Task: estimate the DFT-PBEsol result for Pb2SbNbO6 (P4/mmm).
Answer: computed E_gap 0.00 eV

Q: What does HSEsol give for Pb2ScTaO6 (Pmm2)?
A: The computed E_gap is 3.44 eV.